2D heterostructure WSeS/HfNBr / r2SCAN+rVV10 with HSE06 band edges (remark: this method failed a lab check: barrier for holes) / hole barrier from the lower sheet into the upper -1.09 eV
orthorhombic LaFeO$_{3}$ (100) deposited on cubic KCl (110) / r2SCAN+rVV10 / work of separation 0.496 J/m² / shortest distance across 2.68 Å / interface dipole 0.994 eV
hexagonal AuSn (10$\bar{1}$1) deposited on rhombohedral KPrTe$_{2}$ (10$\bar{1}$4) / r2SCAN+rVV10 (remark: this method failed a lab check: work of separation) / work of separation 0.751 J/m²
Bi3Pt on amorphous HfO2 / DFT (r2SCAN) (remark: a learned potential made the glass) / work function of the parted electrode 4.02 eV / unrelaxed work of separation 0.222 J/m²
Al$_{2}$Ta$_{3}$C (space group P4$_{1}$32) / DFT (r2SCAN) / calculated band gap 0.00 eV
Cc Cu2SiS3(010) on Fd-3m Y2Ti2O7(110) / r2SCAN+rVV10 with HSE06 band edges / valence offset (film less substrate) 2.74 eV / conduction offset (film less substrate) 0.749 eV
α-ditantalum carbide / r2SCAN+rVV10 / density 15.09 g/cm³ / energy above competing phases -106 meV/atom / cohesive energy 8.85 eV/atom / states at Fermi level 0.21 per eV per atom [experiment: density = 15 g/cm³; Ta2C (hexagonal): cohesive energy = 8.58 eV per atom (atomization energy from thermochemical data at 298 K)]
cubic LaNi$_{2}$ (110) deposited on rhombohedral Ga$_{7}$Te$_{10}$ (01$\bar{1}$2) / r2SCAN+rVV10 / shortest distance across 2.24 Å / interface dipole -1.95 eV
cubic Cu$_{3}$VS$_{4}$ (110)/monoclinic TaON (100) heterojunction / r2SCAN+rVV10 with HSE06 band edges / valence offset (film less substrate) 1.98 eV / conduction offset (film less substrate) 0.909 eV
2D heterostructure AlOCl/BiTeCl / HSE06 with r2SCAN's spin-orbit shift / calculated lower sheet's gap 1.54 eV / calculated upper sheet's gap 7.51 eV
hexagonal C (0001) deposited on orthorhombic FeB (110) / r2SCAN+rVV10 / work of separation 0.452 J/m² / shortest distance across 3.02 Å / contact potential -0.698 eV
Si (110) with a Ni$_{2}$Ge overlayer / DFT (r2SCAN) / interface energy 0.103 J/m²
defect chalcopyrite ZnAl$_{2}$Se$_{4}$ (100) deposited on hexagonal ZnO (11$\bar{2}$0) / r2SCAN+rVV10 / work of separation 0.346 J/m² / shortest distance across 2.61 Å / interface dipole -1.00 eV
fcc Cu (110) deposited on rhombohedral KTbS$_{2}$ (10$\bar{1}$4), coincidence cell 2 / r2SCAN+rVV10 (remark: this method failed a lab check: work of separation) / work of separation 0.940 J/m²
orthorhombic BiNbO$_{4}$ (010) deposited on rhombohedral MgB$_{9}$N (0001) / r2SCAN+rVV10 / work of separation 1.81 J/m² / shortest distance across 1.45 Å / interface dipole -2.18 eV
Ibam Ba2ZnAs2(010) on P63mc CdS(10-10), fit 2 / r2SCAN+rVV10 with HSE06 band edges / valence offset (film less substrate) 1.33 eV / conduction offset (film less substrate) 0.259 eV